Calculated properties

OH/H-terminated Si(100)-(2×1), one OH and one H per dimer, with the OH groups all on one side of the row, etch step (*Si)2(*SiH)Si(OH) + HCl(g) → (*Si)2SiCl(OH) + *SiH2 (HCl breaking the Si-Si dimer bond), 1.18 nm² cell / r2SCAN+rVV10 / length of the new Si-Cl bond in the product: 2.10 Å / length of the new Si-H bond in the product: 1.48 Å